CHC adlayer on the W(110) surface, cell cross-section 1.14 nm^2; rev-vdW-DF2 (remark: a forced packing, past saturation); surface work function at 7.9 adsorbates/nm² 4.06 eV; layer-averaged Bader charge of the adsorbates at a surface density of 7.9 nm⁻² -1.14 e
TiN(111), with a full layer of O in the places of the next N, after adsorbing 3.2 Cl per nm², 0.93 nm^2 surface supercell; r²SCAN+rVV10 (remark: a rebuilt layer, which a real surface needn't reach); E_vac − E_F 5.82 eV; change in work function from the unmodified surface 0.19 eV
CoSi2 in Fm-3m, free-standing 0.44 nm thick (100) film, 3 atomic layers, both faces Si-terminated; PBEsol on rescaled r²SCAN geometries (remark: this method missed its lab check on elements' work functions); electron work function 4.66 eV
Cu in Fm-3m, free-standing 0.76 nm thick (110) film, 6 atomic layers; r2SCAN (remark: this method missed its lab check on elements' work functions); electron work function 4.45 eV
one W atom on free-standing monolayer 1H-NbS2 with two S vacancies, one in each face and as close as they can be, where it lands, in a periodic sheet of 46 atoms; rev-vdW-DF2; work function of the face carrying the atom 5.84 eV
Au on Mo(100) in pseudomorphic registry, 2 atomic layers; r²SCAN+rVV10 (remark: the slab's magnetism may be an artefact); E_vac − E_F 4.91 eV; shortest interfacial bond length to substrate Mo 2.85 Å; average Bader charge of the first-layer atoms -0.40 e; absolute Hirshfeld spin moment per atom of the top layer 0.00 Bohr magnetons; d-band center of the top layer relative to the Fermi level -3.52 eV
WSi2 (tungsten disilicide) in I4/mmm, unsupported 0.23-nm-thick nanosheet with (110) faces, made, number of atomic layers N = 1; PBEsol on rescaled r²SCAN geometries (remark: this method missed its lab check on elements' work functions); electron work function 4.84 eV
Rh (rhodium metal) in Fm-3m, unsupported Ø 0.8 nm nanowire with [111] axial orientation, made, 24 atoms per period; PBEsol on rescaled r²SCAN geometries (remark: this method missed its lab check on elements' work functions); electron work function 4.44 eV